First-principles data

| compound | symmetry | functional | remark | ΔHf [eV/atom] |
|---|---|---|---|---|
| ordered Sn0.75Si0.75Ge0.5C | P3m1 | r2SCAN | doubtful: it includes the strain energy of another functional's geometry | 0.4 |
| TiSi3O8 | C2 | MACE-MPA-0+D3(BJ) (machine-learned potential) | - | -3.0 |